compound, symmetry, case, method, remark, result
"substrate-free HfO2 film 12 cation layers thick, cut parallel to the (-101) plane of the monoclinic P21/c crystal", -, no adsorbates, one-shot HSE06 on r2SCAN+rVV10 orbitals and geometries, not checked against measurements; the k-mesh can miss a band edge, "χ (bulk CBM, two-surface average) 1.97 eV"
encounter complex for gas-phase conversion of NiCl2 and Si2H6 into NiHCl and SiH3SiH2Cl by ligand exchange, -, triplet spin state, ωB97X-D3(BJ), -, net spin population on the first reactant fragment 1.86
amorphous SiO2 with 4.1 OH per nm², -, "reaction O-H* + Ge2H6 → O-GeH3* + GeH4, 1.45 nm² cell", r2SCAN+rVV10, not checked against measurements; one patch of a glass that a learned potential made; the slab has a lower form, "reaction energy from the separated reactants to the adsorbed products -0.42 eV; reaction energy between isolated reactants and isolated products -0.10 eV; byproduct desorption energy, E_des 0.32 eV"
rutile TiO2 with 1 Ti replaced by Sc and 1 by Ta in a supercell of 16 formula units, -, "lowest arrangement found, stress-free, space group Fmm2, the ideal rutile cell's axes a ≤ b, single domain at 0 K and fixed strain", DFT-PBEsol, "the same calculation in r2SCAN+rVV10 missed its lab check; functionals disagree on how polar it is; the cell is polar, so this may be a frozen ferroelectric's response; undoped rutile TiO2 comes out much too soft", dielectric constant along b between fields of ±1 MV/cm 266; ΔP_b from 0 to 1 MV/cm (E ∥ b) 23.51 μC/cm2; energy-storage density W at E = 1 MV/cm (E ∥ b) 7.05 J/cm³
substitutional nitrogen impurity (N_O) in amorphous In-Ga-Zn-O of composition In:Ga:Zn = 2:1:1, -, "on a threefold-coordinated O site with Ga (1.86, 1.90 Å) and In (2.05 Å) neighbors in the pristine host", HSE06 (relaxed in HSE06), "a learned potential made the glass; not checked against measurements, and a related check on crystals missed; one site in one model", effective correlation energy U_eff 0.84 eV
AlN, P63mc, "ordered alloy with C on 1 of 8 Al sites, wurtzite structure, neutral Al7CN8 cell of symmetry P3m1, in tension along [0001], other stresses relaxed", DFT-r2SCAN, "run without spin, though a magnetic state lies lower at the highest stress", transverse strain along [2-1-10] at 1% tensile strain -0.2 %; transverse strain along [2-1-10] at 2.5% tensile strain -0.5 %; transverse strain along [2-1-10] at 5% tensile strain -0.8 %; transverse strain along [2-1-10] at 6.2% tensile strain -1.0 %; transverse strain along [2-1-10] at 7.5% tensile strain -1.2 %; transverse strain along [2-1-10] at 8.1% tensile strain -1.2 %
cation-deficient wurtzite AlN with 6.25% of cation sites vacant to compensate Ge on 18.8% of cation sites, -, "zero pressure, one Al36Ge9N48 SQS", DFT (LDA), the same calculation in r2SCAN+rVV10 missed its lab check, kt² 7.8 %
copper (Cu), #225, "substitutional Al on the Cu site at the 1/2⟨110⟩ 60° dislocation, b = 1/2⟨110⟩, line direction ⟨110⟩, slip plane (111), defect spacing of 7.6 Å along the line", DFT-PBEsol, the same calculation in r2SCAN missed its lab check, "segregation energy to the dislocation, sign chosen so that positive means attraction 0.12 eV"
diamond cubic silicon, #227, "B_Si-N_Si, charge -1, spin 1/2, about C3v symmetry, nucleus: Si with 4 Si at 2.35 to 2.36 Å, 3.42 Å from the atom with the most spin, mean of 3 alike", r2SCAN on HSE06 geometries, sensitive to the k-mesh; the isotropic part lacks core polarization, ²⁹Si Fermi contact term -51.4 MHz; anisotropic ²⁹Si hyperfine constant b (A∥ = a + 2b) -2.92 MHz
hfac* + H2O* → Hhfac* + OH* on Rh(211), -, "Hhfac: hexafluoroacetylacetone (enol), hfac: hexafluoroacetylacetonate", rev-vdW-DF2, not checked against measurements, reaction energy for separately adsorbed reactants and products -0.34 eV
bare Mo(110) surface, -, "ordered monolayer of the amine C18H39N (R-NH2 → RNH2*, R = octadecyl), coverage 3.58 molecules nm⁻², 1 per surface cell", rev-vdW-DF2, this kind of calculation missed its lab check, "monolayer height, measured from the uncoated surface's highest atom to the molecules' highest atom with H omitted 16.4 Å"
gas-phase dissociation SbH2Ph⁺ → SbH2 + Ph⁺, -, -, ωB97M-V//ωB97X-D3(BJ), not checked against measurements, dissociation energy at 0 K 2.53 eV
gas-phase reaction RhCl(PF3)2 + N2H4 → Rh(NH2NH)(PF3)2 + HCl, -, -, ωB97X-D3(BJ), -, S(TS) − ΣS(isolated starting reactants) at 298 K and 1 bar for step 1 of 2 on the singlet path -191.4 J/(mol K); ZPE(TS) − ΣZPE(separated reactants) for step 1 of 2 on the singlet path 6.1 kJ/mol
gas-phase ion-pair formation e⁻ + GaCl3(SMe2) → GaCl2(SMe2)⁺ + Cl⁻ + e⁻, -, -, r2SCAN-D4//ωB97X-D3(BJ), not checked against measurements, thermochemical threshold at 0 K 7.31 eV
clean Ru(0001) surface, -, "reaction [C4H9S]* + RuCpEt(CO)2 → Et* + [C4H9S]Ru(C5H5)(CO)2 (RuCpEt(CO)2 = dicarbonyl(cyclopentadienyl)(ethyl)ruthenium) at a full inhibitor layer of butanethiol (bound by BuSH → C4H9S* + ½ H2; 5.7 per nm²), 1.57 nm² surface unit cell", optB88-vdW//r2SCAN+rVV10, "not checked against measurements; from a constrained structure, not a true saddle", TS energy relative to separated reactants 5.52 eV; activation barrier relative to the adsorbed state 6.02 eV
gas-phase reaction Ti(MeCp)(OMe)3 → Ti(MeCp)(OMe)2 + OMe, -, -, PBE0-D3(BJ), not checked against measurements, "reaction enthalpy for bond cleavage at 298 K 331.2 kJ/mol; entropy of reaction, ΔS_rxn (T = 298 K, P = 1 bar) 181 J/(mol K)"
L10 CuAu, P4/mmm, r2SCAN structure, LAK, the lattice has imaginary phonons at 295 K in one or more functionals, "ρ₀λ product along a (constant mean free path approximation) 7.40 ×10⁻¹⁶ Ω m²; (ρ₀λ)_c, constant mean free path 8.96 ×10⁻¹⁶ Ω m²; constant-mean-free-path ρλ (harmonic mean over the three principal axes) 7.86 ×10⁻¹⁶ Ω m²"
interstitial H near the interface of amorphous Al2O3 on amorphous InGaZn4O7, -, "6.9 Å into the amorphous InGaZn4O7 from interface 2, bonded to 1 O at charge +1, bonded to 1 In + 1 Zn at charge -1, Fermi level at the VBM of amorphous InGaZn4O7, against H2 molecules", DFT-HSE06, one site in one model; not checked against measurements, formation energy (q = -1) 2.84 eV
Si2N2O, Cmc21, "O on N's site next to a vacancy of Si, charge -3, atom: O with 2 Si at 1.60 Å, part of the defect", PBEsol ΔSCF on r2SCAN geometries, such values missed their lab check, "E_B(O 1s) − E_B(O 1s, perfect crystal) -1.88 eV"
Pd in place of one Ti atom 1.0 Å below the Si-terminated C54-TiSi2(111) surface, -, axes a < b < c, r2SCAN+rVV10 on rescaled rev-vdW-DF2 geometries, the same calculation in rev-vdW-DF2 missed its lab check on pure metals; the clean surface is partly reconstructed, "energy to replace one titanium atom with palladium using the elemental solids as reservoirs 0.67 eV; impurity segregation energy, E(this site) − E(same site type 4.7 Å deep) -1.14 eV"
monoclinic (P21/c) ZrO2 with Dy on 6.25% of the cation sites and compensating vacancies on 1.56% of the O sites, -, "stress-free, one quasi-random Zr30Dy2O63 cell", r2SCAN+rVV10, not checked against measurements, "Hill average of the bulk modulus, K_H 179 GPa; Hill shear modulus, G_H 87 GPa"
beta-silicon nitride, -, "C_i defect, charge 0, spin 1, about Cs symmetry, nucleus: Si with 4 N at 1.72 to 1.74 Å, 3.3 Å from the atom with the most spin, mean of 2 alike", DFT-HSE06, -, atomic spin population (Voronoi partitioning) 0.001 electrons; atomic s spin population ρ_s (PAW sphere) 0.001 electrons; N_p↑ − N_p↓ in the atom's PAW sphere 0.001 electrons
ZnInGaO4, R3m, "V on In's site, ordered model, charge +2, no free-carrier scattering, 1e20 defects/cm³", HSE06 (partly with r2SCAN force constants) + T-matrix and Boltzmann transport, "the same calculation in r2SCAN missed its lab check on dopants that give free carriers; the defect's scattering is probably a little low; the change in the bonds probably reaches beyond the atoms calculated; the real, disordered material conducts heat much less well", κ_lat perpendicular to c at 300 K 19.8 W/m-K; c-axis lattice thermal conductivity κ_L at 300 K 15.5 W/m-K
HfZrO4, Pc, "interstitial C, an ordered alloy, in the lowest form on its migration path", DFT-r2SCAN, a rival form or path lies close; not checked against measurements, "min eig(P_ij), elastic dipole tensor, q = +4, E_F − E_VBM = 0 (positive for expansion) 7.8 eV; middle of the three eigenvalues of the elastic dipole P, charge state q = +4, Fermi level pinned at the VBM, P > 0 for expansion 19.1 eV; largest principal value of the elastic dipole tensor in charge state +4 with the Fermi level at the VBM (positive for lattice expansion) 27.4 eV"
gas-phase dissociation GeEtCl2 → GeCl2 + C2H5, -, -, B2GP-PLYP-D3(BJ)//ωB97X-D3(BJ), not checked against measurements, bond dissociation energy D_0 1.17 eV
rutile tin dioxide, -, "B_Sn defect, q = -1, B relaxed into a vacancy–B_i-like complex, phonon–electron scattering omitted, n_def = 1 × 10^20 cm^-3, directional avg.", HSE06 (partly with r2SCAN force constants) + T-matrix and Boltzmann transport, the same calculation in r2SCAN missed its lab check on dopants that give free carriers; the defect's scattering is probably a little low, lattice thermal conductivity reduction at 300 K 42 %; added lattice thermal resistivity Δ(1/κ_L) at 300 K 15 m K/kW
gaseous PdS⁻, -, anion of: palladium monosulfide, ωB97M-V//ωB97X-D3(BJ), -, multiplicity of the electronic ground state 2
the aqueous cleavage of the Ge-Ge bond of Ge(GeH3)3-GeH3 (a cluster model of germanium) by OH⁻, -, "3 further explicit waters, etchant at 1 mol/L, direct path with no adduct", r2SCAN-D4/SMD//B3LYP-D4, this method missed its lab check, "reactant-complex free energy at 25 °C, referenced to the free reactants 27.8 kJ/mol; ΔG(TS1) vs. separated reactants (Ge-O forms, Ge-Ge breaks, H transfer, 25 °C) 91.1 kJ/mol; relative Gibbs energy ΔG of the intermediate (bond cleaved, incoming group bound to the central atom, 25 °C, separated reactants as zero) 95.7 kJ/mol; Gibbs energy ΔG of transition state 2 (transfer of hydrogen) relative to the infinitely separated reactants at 25 °C 105.0 kJ/mol; Gibbs free energy of the product complex relative to the separated reactants at 25 °C 43.2 kJ/mol"
Be-doped polar orthorhombic Hf0.5Zr0.5O2 (Pca2₁) with Be on 3.12% of cation sites and charge-compensating vacancies on 1.56% of O sites, -, "(111)-oriented film, ε = -2% (biaxial), one Zr16Hf15BeO63 special quasirandom structure, monodomain, x1 along the long cell axis, x3 along P referenced to fluorite", r2SCAN+rVV10, not checked against measurements, "d33,eff of a clamped film along the film normal -3.15 pm/V"
the aqueous cleavage of the Ge-Si bond of Ge(OH)3-SiH3 (a cluster model of SiGe) by HF2⁻, -, "3 further explicit waters, etchant at 1 mol/L, associative path", PBE0-D3(BJ)/SMD//B3LYP-D4, this method missed its lab check; ωB97M-V's barriers for Ge and SiGe are far above those from measured etch rates, "free energy of activation ΔG_act (25 °C, max. rise from reactants or any prior minimum) 148.2 kJ/mol; log10(k_Eyring/s⁻¹) per bond at 25 °C with 1 mol/L etchant -13.2"
Y-doped 180° (110) domain wall (Y on the Hf site) in the polar orthorhombic Pca2_1 phase of Hf0.5Zr0.5O2, -, "with the tetragonal pattern reversed and the polar layers in register, cations ordered in planes that alternate along c, charge -1, defect at (0.5, 0.5, 0) of the non-polar parent's cell, one defect per 74 Å² of wall", r2SCAN+rVV10, -, min. Y bond length (most stable DW site) 2.15 Å; AIM charge of Y (Bader partitioning) at its optimal site at the domain wall 2.24 e; shortest bond length of Y in the energetically favoured domain 2.15 Å; q_Bader(Y) in the preferred domain 2.24 e
single interstitial Ir atom in a-TaN, -, "initially placed in the largest voids and relaxed, averaged over sites", PBEsol on r2SCAN geometries, the same calculation in r2SCAN missed its lab check; a learned potential made the glass; other atoms move most in some hops; the glass settled further at some sites; single hops understate the barrier to diffusion, "migration barrier of the lowest-energy single hop, relative to its starting site 1.80 eV; E_sol(TS) of the lowest-barrier hop, ref. bulk Ir 2.31 eV"